Task: estimate the r2SCAN result for SbVO4 (I-4m2) (remark: not the ground state).
Answer: net magnetic moment μ 0.3 μB/atom

Task: estimate the LDA result for Ni$_{5}$Co$_{6}$Rh (P3m1).
Answer: net magnetic moment μ 1.1 μB/atom

Q: What does LDA+U give for brucite-type H$_{2}$NiO$_{2}$ (+1.5% equibiaxial strain in (0001), other strain components zero)?
A: The net magnetic moment μ is 0.4 μB/atom.

Q: What does MS2 give for NbVBa$_{2}$O$_{6}$ (P4/mmm) ([001] axis strained uniaxially by +0.75%)?
A: The net magnetic moment μ is 0.2 μB/atom.

Q: What does HSE03 give for NiCeAs (P6$_{3}$/mmc)?
A: The net magnetic moment μ is 0.3 μB/atom.

Task: estimate the r2SCAN result for NdCsTe$_{2}$ (R-3m) (remark: not the ground state).
Answer: net magnetic moment μ 0.7 μB/atom

Q: What does optB88-vdW give for NiFeH$_{4}$ (Cmmm)?
A: The net magnetic moment μ is 0.4 μB/atom.

Q: What does r2SCAN give for PtCoSi (Pm)?
A: The net magnetic moment μ is 0.3 μB/atom.

Task: estimate the LDA result for Ba2BiVO6 (P4/mmm).
Answer: net magnetic moment μ 0.0 μB/atom

Task: estimate the optB88-vdW result for FeBi$_{2}$ScO$_{6}$ (R3) (remark: not the ground state).
Answer: net magnetic moment μ 0.5 μB/atom

Q: What does AM05 give for RuTiSr$_{2}$O$_{6}$ (I4/m) (biaxially strained by +0.8% in the (001) plane)?
A: The net magnetic moment μ is 0.2 μB/atom.

Task: estimate the WC result for Fe2Pt3Ni3 (Cmmm) (at 20 GPa).
Answer: net magnetic moment μ 1.2 μB/atom

Task: estimate the PBE result for LaSbFe$_{2}$O$_{6}$ (R32).
Answer: net magnetic moment μ 0.6 μB/atom

Task: estimate the PBE result for AgMn$_{3}$N (P-4m2).
Answer: net magnetic moment μ 0.0 μB/atom

Q: What does HSE06 give for CeEu$_{3}$O$_{4}$ (Amm2) (P = 15 GPa)?
A: The net magnetic moment μ is 2.9 μB/atom.

Task: estimate the PBE result for NiPtCoFe$_{3}$ (P3m1).
Answer: net magnetic moment μ 1.7 μB/atom

Q: What does PBE give for Cu$_{4}$Au$_{5}$Co (Imma)?
A: The net magnetic moment μ is 0.2 μB/atom.

Q: What does WC give for VRuLa$_{2}$O$_{6}$ (P4/mmm) (P = 2.5 GPa) (remark: doubtful)?
A: The net magnetic moment μ is 0.1 μB/atom.

Q: What does PBE give for rutile FeF2 (P42/mnm) (+2% biaxial strain in the (001) plane) (remark: doubtful: it relaxed to a cell whose proportions differ from the given one's by over 8%)?
A: The net magnetic moment μ is 0.0 μB/atom.
In experiments on FeF2 (amorphous), the saturation moment per atom is 1.3 μB (film, approximate; saturated at high field, below 21 K, magnetization).

Q: What does PBEsol give for Co$_{3}$Pt$_{3}$MoTi (P-4m2)?
A: The net magnetic moment μ is 0.2 μB/atom.

Task: estimate the PBE result for TiVCo2 (Pmm2) (on the lattice of TiTaCo2).
Answer: net magnetic moment μ 0.1 μB/atom

Task: estimate the vdW-DF-C09 result for ReRb$_{2}$F$_{6}$ (P-3m1).
Answer: net magnetic moment μ 0.3 μB/atom

Q: What does PBEsol give for VAgKF$_{6}$ (F-43m) (lattice fixed to that of KNaVF$_{6}$)?
A: The net magnetic moment μ is 0.1 μB/atom.

Task: estimate the PBEsol result for HfRuVN3 (I4mm).
Answer: net magnetic moment μ 0.1 μB/atom

Task: estimate the PBEsol result for RhCo3Pt (R3m) (+1.6% biaxial strain in the (0001) plane).
Answer: net magnetic moment μ 1.2 μB/atom

Task: estimate the LDA result for MnFe2Al (R-3m) (-1% biaxial strain in the (11-20) plane).
Answer: net magnetic moment μ 0.0 μB/atom
In experiments on unstrained MnFe2Al (L2_1, Fm-3m), the saturation moment per atom is 0.395 μB.

Task: estimate the SCAN result for Mn$_{2}$ReCSn (P4/mmm) (+1% equibiaxial strain in (001), other strain components zero).
Answer: net magnetic moment μ 1.0 μB/atom

Q: What does PBEsol+D3 give for H12CuSnN2O6 (P-1) (-1.5% biaxial strain in the (100) plane)?
A: The net magnetic moment μ is 0.0 μB/atom.

Q: What does WC give for VC (P-6m2) (-1% biaxial strain in the (0001) plane)?
A: The net magnetic moment μ is 0.3 μB/atom.

Task: estimate the PBE result for Sc3Mn2Sb3 (P63/mcm).
Answer: net magnetic moment μ 0.0 μB/atom

Task: estimate the LDA (VWN) result for Ni$_{2}$CoMn (F-43m).
Answer: net magnetic moment μ 1.2 μB/atom

Q: What does rVV10 give for NiO (Cmce) (lattice fixed to that of SnO)?
A: The net magnetic moment μ is 1.0 μB/atom.